| Compound | Space group | System | Theory | Remark | Result | lab value |
|---|---|---|---|---|---|---|
| ZnAlSbTe | R3m | temperature: 300 | Boltzmann equation in the hybrid HSE06 | - | orientation-averaged phonon thermal conductivity at 300 K calculated with the HSE06 hybrid functional 15.3 W m-1 K-1; lowest principal lattice thermal conductivity (LTC) at 300 K from an HSE06 phonon BTE calculation 14.34 W m-1 K-1; ratio of largest to smallest principal lattice thermal conductivity at 300 K from the phonon Boltzmann equation at the HSE06 level 1.10; mean frequency-normalised phonon linewidth at 300 K from HSE06 Boltzmann transport 0.63 %; off-diagonal fraction κOD/κL at 300 K from phonon Boltzmann transport at the HSE06 level 0.28 % | - |
| WMoGe2As2 | Cm | temperature: 300 | Boltzmann equation in the hybrid HSE06 | without scattering by electrons | orientation-averaged phonon thermal conductivity at 300 K calculated with the HSE06 hybrid functional 20.9 W m-1 K-1; lowest principal lattice thermal conductivity (LTC) at 300 K from an HSE06 phonon BTE calculation 18.83 W m-1 K-1; ratio of largest to smallest principal lattice thermal conductivity at 300 K from the phonon Boltzmann equation at the HSE06 level 1.17 | - |
| Li3Ti4SbO12 | R3 | temperature: 300 | Boltzmann equation in the hybrid HSE06 | - | orientation-averaged phonon thermal conductivity at 300 K calculated with the HSE06 hybrid functional 4.2 W m-1 K-1; lowest principal lattice thermal conductivity (LTC) at 300 K from an HSE06 phonon BTE calculation 3.90 W m-1 K-1; ratio of largest to smallest principal lattice thermal conductivity at 300 K from the phonon Boltzmann equation at the HSE06 level 1.11; mean frequency-normalised phonon linewidth at 300 K from HSE06 Boltzmann transport 2.80 %; off-diagonal fraction κOD/κL at 300 K from phonon Boltzmann transport at the HSE06 level 19.69 % | - |
| ilmenite-type MgSnO3 | R-3 | temperature: 300 | Boltzmann equation in the hybrid HSE06 | - | orientation-averaged phonon thermal conductivity at 300 K calculated with the HSE06 hybrid functional 13.1 W m-1 K-1; lowest principal lattice thermal conductivity (LTC) at 300 K from an HSE06 phonon BTE calculation 12.43 W m-1 K-1; ratio of largest to smallest principal lattice thermal conductivity at 300 K from the phonon Boltzmann equation at the HSE06 level 1.08; mean frequency-normalised phonon linewidth at 300 K from HSE06 Boltzmann transport 1.35 %; off-diagonal fraction κOD/κL at 300 K from phonon Boltzmann transport at the HSE06 level 2.28 % | MgSnO3 (phase not stated): thermal conductivity = 0.0808 W/(cm K), or 8.08 W/(m K) (321.7 K, bulk density 5.18 g/cm3, water absorption 0.26%) |
| Pt2TiO6 | P-31m | temperature: 300 | Boltzmann equation in the hybrid HSE06 | - | orientation-averaged phonon thermal conductivity at 300 K calculated with the HSE06 hybrid functional 24.2 W m-1 K-1; lowest principal lattice thermal conductivity (LTC) at 300 K from an HSE06 phonon BTE calculation 17.50 W m-1 K-1; ratio of largest to smallest principal lattice thermal conductivity at 300 K from the phonon Boltzmann equation at the HSE06 level 1.58; mean frequency-normalised phonon linewidth at 300 K from HSE06 Boltzmann transport 0.86 %; off-diagonal fraction κOD/κL at 300 K from phonon Boltzmann transport at the HSE06 level 1.63 % | - |
| CdZnSe2 | P-4m2 | temperature: 300 | Boltzmann equation in the hybrid HSE06 | - | orientation-averaged phonon thermal conductivity at 300 K calculated with the HSE06 hybrid functional 7.8 W m-1 K-1; lowest principal lattice thermal conductivity (LTC) at 300 K from an HSE06 phonon BTE calculation 7.60 W m-1 K-1; ratio of largest to smallest principal lattice thermal conductivity at 300 K from the phonon Boltzmann equation at the HSE06 level 1.05; mean frequency-normalised phonon linewidth at 300 K from HSE06 Boltzmann transport 1.67 %; off-diagonal fraction κOD/κL at 300 K from phonon Boltzmann transport at the HSE06 level 0.96 % | - |
| delafossite CuAlO2 | R-3m | temperature: 300 | Boltzmann equation in the hybrid HSE06 | - | orientation-averaged phonon thermal conductivity at 300 K calculated with the HSE06 hybrid functional 60.7 W m-1 K-1; lowest principal lattice thermal conductivity (LTC) at 300 K from an HSE06 phonon BTE calculation 53.08 W m-1 K-1; ratio of largest to smallest principal lattice thermal conductivity at 300 K from the phonon Boltzmann equation at the HSE06 level 1.43; mean frequency-normalised phonon linewidth at 300 K from HSE06 Boltzmann transport 0.86 %; off-diagonal fraction κOD/κL at 300 K from phonon Boltzmann transport at the HSE06 level 0.24 % | thermal conductivity = 3.5 W/(m K) (delafossite, 298 K) |
| GaRhO3 | P6_3/mmc | temperature: 300 | Boltzmann equation in the hybrid HSE06 | - | orientation-averaged phonon thermal conductivity at 300 K calculated with the HSE06 hybrid functional 66.5 W m-1 K-1; lowest principal lattice thermal conductivity (LTC) at 300 K from an HSE06 phonon BTE calculation 31.88 W m-1 K-1; ratio of largest to smallest principal lattice thermal conductivity at 300 K from the phonon Boltzmann equation at the HSE06 level 2.63; mean frequency-normalised phonon linewidth at 300 K from HSE06 Boltzmann transport 0.55 %; off-diagonal fraction κOD/κL at 300 K from phonon Boltzmann transport at the HSE06 level 0.33 % | - |
| Sm2GeO5 | P2_1/c | temperature: 300 | Boltzmann equation in the hybrid HSE06 | - | orientation-averaged phonon thermal conductivity at 300 K calculated with the HSE06 hybrid functional 2.12 W m-1 K-1; lowest principal lattice thermal conductivity (LTC) at 300 K from an HSE06 phonon BTE calculation 1.48 W m-1 K-1; ratio of largest to smallest principal lattice thermal conductivity at 300 K from the phonon Boltzmann equation at the HSE06 level 1.72; mode-averaged phonon linewidth normalized by frequency at 300 K with the HSE06 hybrid functional 2.8 %; off-diagonal fraction κOD/κL at 300 K from phonon Boltzmann transport at the HSE06 level 22.05 % | - |
| corundum-type Mg4Ta2O9 | P-3c1 | temperature: 300 | Boltzmann equation in the hybrid HSE06 | - | orientation-averaged phonon thermal conductivity at 300 K calculated with the HSE06 hybrid functional 7.3 W m-1 K-1; lowest principal lattice thermal conductivity (LTC) at 300 K from an HSE06 phonon BTE calculation 6.92 W m-1 K-1; ratio of largest to smallest principal lattice thermal conductivity at 300 K from the phonon Boltzmann equation at the HSE06 level 1.16; mean frequency-normalised phonon linewidth at 300 K from HSE06 Boltzmann transport 1.68 %; off-diagonal fraction κOD/κL at 300 K from phonon Boltzmann transport at the HSE06 level 7.55 % | - |
| RuIr2ZnGa2Ge2 | Pnn2 | temperature: 300 | Boltzmann equation in the hybrid HSE06 | k-mesh untested | orientation-averaged phonon thermal conductivity at 300 K calculated with the HSE06 hybrid functional 1.71 W m-1 K-1; lowest principal lattice thermal conductivity (LTC) at 300 K from an HSE06 phonon BTE calculation 1.47 W m-1 K-1; ratio of largest to smallest principal lattice thermal conductivity at 300 K from the phonon Boltzmann equation at the HSE06 level 1.36 | - |
| Cu2Ta4O11 | C2/c | temperature: 300 | Boltzmann equation in the hybrid HSE06 | - | orientation-averaged phonon thermal conductivity at 300 K calculated with the HSE06 hybrid functional 2.56 W m-1 K-1; mode-averaged phonon linewidth normalized by frequency at 300 K with the HSE06 hybrid functional 3.0 %; off-diagonal fraction κOD/κL at 300 K from phonon Boltzmann transport at the HSE06 level 25.23 % | - |
| Ca2Sn3O8 | R-3m | temperature: 300 | Boltzmann equation in the hybrid HSE06 | - | orientation-averaged phonon thermal conductivity at 300 K calculated with the HSE06 hybrid functional 14.7 W m-1 K-1; lowest principal lattice thermal conductivity (LTC) at 300 K from an HSE06 phonon BTE calculation 9.54 W m-1 K-1; ratio of largest to smallest principal lattice thermal conductivity at 300 K from the phonon Boltzmann equation at the HSE06 level 1.81; mean frequency-normalised phonon linewidth at 300 K from HSE06 Boltzmann transport 1.08 %; off-diagonal fraction κOD/κL at 300 K from phonon Boltzmann transport at the HSE06 level 2.21 % | - |
| SrB4S7 | Pmn2_1 | temperature: 300 | Boltzmann equation in the hybrid HSE06 | - | orientation-averaged phonon thermal conductivity at 300 K calculated with the HSE06 hybrid functional 4.4 W m-1 K-1; lowest principal lattice thermal conductivity (LTC) at 300 K from an HSE06 phonon BTE calculation 2.84 W m-1 K-1; ratio of largest to smallest principal lattice thermal conductivity at 300 K from the phonon Boltzmann equation at the HSE06 level 1.97; mean frequency-normalised phonon linewidth at 300 K from HSE06 Boltzmann transport 1.13 %; off-diagonal fraction κOD/κL at 300 K from phonon Boltzmann transport at the HSE06 level 6.04 % | - |
| EuTa2O6 | Pnma | temperature: 300 | Boltzmann equation in the hybrid HSE06 | without scattering by spins | orientation-averaged phonon thermal conductivity at 300 K calculated with the HSE06 hybrid functional 4.98 W m-1 K-1; lowest principal lattice thermal conductivity (LTC) at 300 K from an HSE06 phonon BTE calculation 3.29 W m-1 K-1; ratio of largest to smallest principal lattice thermal conductivity at 300 K from the phonon Boltzmann equation at the HSE06 level 2.50 | - |
| CaSiTeO6 | P-31c | temperature: 300 | Boltzmann equation in the hybrid HSE06 | - | orientation-averaged phonon thermal conductivity at 300 K calculated with the HSE06 hybrid functional 13.6 W m-1 K-1; lowest principal lattice thermal conductivity (LTC) at 300 K from an HSE06 phonon BTE calculation 5.65 W m-1 K-1; ratio of largest to smallest principal lattice thermal conductivity at 300 K from the phonon Boltzmann equation at the HSE06 level 3.12; mean frequency-normalised phonon linewidth at 300 K from HSE06 Boltzmann transport 0.85 %; off-diagonal fraction κOD/κL at 300 K from phonon Boltzmann transport at the HSE06 level 2.01 % | - |
| NiPd4O5 | P42/m | temperature: 300 | Boltzmann equation in the hybrid HSE06 | without scattering by spins, k-mesh untested | orientation-averaged phonon thermal conductivity at 300 K calculated with the HSE06 hybrid functional 57.3 W m-1 K-1; lowest principal lattice thermal conductivity (LTC) at 300 K from an HSE06 phonon BTE calculation 55.11 W m-1 K-1; ratio of largest to smallest principal lattice thermal conductivity at 300 K from the phonon Boltzmann equation at the HSE06 level 1.12 | - |
| gallium mononitride | P4_2/mnm | temperature: 300 | Boltzmann equation in the hybrid HSE06 | - | orientation-averaged phonon thermal conductivity at 300 K calculated with the HSE06 hybrid functional 156.3 W m-1 K-1; lowest principal lattice thermal conductivity (LTC) at 300 K from an HSE06 phonon BTE calculation 140.07 W m-1 K-1; ratio of largest to smallest principal lattice thermal conductivity at 300 K from the phonon Boltzmann equation at the HSE06 level 1.35; mean frequency-normalised phonon linewidth at 300 K from HSE06 Boltzmann transport 0.54 %; off-diagonal fraction κOD/κL at 300 K from phonon Boltzmann transport at the HSE06 level 0.10 % | GaN (P63mc): thermal conductivity = 220 W/(m K) |
| Rb3Ca2W2O8(AsO4) | C2/c | temperature: 300 | Boltzmann equation in the hybrid HSE06 | - | orientation-averaged phonon thermal conductivity at 300 K calculated with the HSE06 hybrid functional 0.86 W m-1 K-1; lowest principal lattice thermal conductivity (LTC) at 300 K from an HSE06 phonon BTE calculation 0.68 W m-1 K-1; ratio of largest to smallest principal lattice thermal conductivity at 300 K from the phonon Boltzmann equation at the HSE06 level 1.58; mean frequency-normalised phonon linewidth at 300 K from HSE06 Boltzmann transport 4.64 %; off-diagonal fraction κOD/κL at 300 K from phonon Boltzmann transport at the HSE06 level 40.49 % | - |
| PtSiS | Pca2_1 | temperature: 300 | Boltzmann equation in the hybrid HSE06 | - | orientation-averaged phonon thermal conductivity at 300 K calculated with the HSE06 hybrid functional 40.7 W m-1 K-1; lowest principal lattice thermal conductivity (LTC) at 300 K from an HSE06 phonon BTE calculation 31.42 W m-1 K-1; ratio of largest to smallest principal lattice thermal conductivity at 300 K from the phonon Boltzmann equation at the HSE06 level 1.53; mean frequency-normalised phonon linewidth at 300 K from HSE06 Boltzmann transport 0.21 %; off-diagonal fraction κOD/κL at 300 K from phonon Boltzmann transport at the HSE06 level 0.13 % | - |
| AlGe2P | Pmm2 | temperature: 300 | Boltzmann equation in the hybrid HSE06 | - | orientation-averaged phonon thermal conductivity at 300 K calculated with the HSE06 hybrid functional 26.9 W m-1 K-1; mean frequency-normalised phonon linewidth at 300 K from HSE06 Boltzmann transport 0.37 %; off-diagonal fraction κOD/κL at 300 K from phonon Boltzmann transport at the HSE06 level 1.46 % | - |
| aluminium nitride | F-43m | temperature: 300 | Boltzmann equation in the hybrid HSE06 | - | orientation-averaged phonon thermal conductivity at 300 K calculated with the HSE06 hybrid functional 314.0 W m-1 K-1; lowest principal lattice thermal conductivity (LTC) at 300 K from an HSE06 phonon BTE calculation 313.60 W m-1 K-1; ratio of largest to smallest principal lattice thermal conductivity at 300 K from the phonon Boltzmann equation at the HSE06 level 1.00; mean frequency-normalised phonon linewidth at 300 K from HSE06 Boltzmann transport 0.18 %; off-diagonal fraction κOD/κL at 300 K from phonon Boltzmann transport at the HSE06 level 0.57 % | AlN (P63mc): thermal conductivity = 180 W/(m K) (substrate ceramic) |
| Cs4FeRuO6 | C2 | temperature: 300 | Boltzmann equation in the hybrid HSE06 | without scattering by spins | orientation-averaged phonon thermal conductivity at 300 K calculated with the HSE06 hybrid functional 0.60 W m-1 K-1; lowest principal lattice thermal conductivity (LTC) at 300 K from an HSE06 phonon BTE calculation 0.41 W m-1 K-1; ratio of largest to smallest principal lattice thermal conductivity at 300 K from the phonon Boltzmann equation at the HSE06 level 2.24 | - |
| gallium antimonate | Cmmm | temperature: 300 | Boltzmann equation in the hybrid HSE06 | - | orientation-averaged phonon thermal conductivity at 300 K calculated with the HSE06 hybrid functional 32.8 W m-1 K-1; lowest principal lattice thermal conductivity (LTC) at 300 K from an HSE06 phonon BTE calculation 17.73 W m-1 K-1; ratio of largest to smallest principal lattice thermal conductivity at 300 K from the phonon Boltzmann equation at the HSE06 level 2.53; mean frequency-normalised phonon linewidth at 300 K from HSE06 Boltzmann transport 0.93 %; off-diagonal fraction κOD/κL at 300 K from phonon Boltzmann transport at the HSE06 level 0.77 % | - |